Computed values

formula; space group; system; method; remark; substitutional energy [eV]
L21 HfAu₂In; -; Zn_In defect, 1 of 8 replaced; PET-OMat-S (machine-learned potential); -; -0.3
B2 IrAl; Pm-3m; Mg_Al defect, 1 of 16 replaced; optB88-vdW; doubtful: it includes the strain energy of another functional's geometry; 0.3
Sr2Ir3AuGa4; C222; Pb substituting for Ga (site 1 of 3), 1 in 12; GGA-PBEsol; -; 1.5
monoclinic NaPb₂O₆I; P2₁/c; N_O defect (site 3 of 3), 1 of 24 replaced; GGA-PBEsol; -; 4.7
trigonal TiSi₂; P3₂12; Ir_Ti defect, 1 of 9 replaced; PET-OMAD-S (machine-learned potential); -; 0.5
hexagonal Ni₂Si₃; P6₃/mmc; Pt_Ni defect, 1 of 12 replaced; BLYP; doubtful: it includes the strain energy of another functional's geometry; -0.3
monoclinic Fe₂CoGaC; P2/m; S_C defect, 1 of 6 replaced; GAM; doubtful: it includes the strain energy of another functional's geometry; 1.5
monoclinic CuHgF₅; C2/m; Zn_Cu defect, 1 of 4 replaced; PET-OMat-S (machine-learned potential); -; -1.8
Ge3N4; P31c; Nb substituting for Ge (site 2 of 2), 1 in 12; SevenNet-l3i5 (machine-learned potential); -; -0.4
tetragonal VRh; P4/mmm; Nb_Rh defect, 1 of 16 replaced; HSE; -; 0.5
Pd13Si2; P-1; As substituting for Si, 1 in 4; GGA-PBEsol; -; 1.1
cubic Co₃Sn₇; Im-3m; Ga_Sn defect (7-fold site), 1 of 28 replaced; r²SCAN+SOC; doubtful: it includes the strain energy of another functional's geometry; -0.5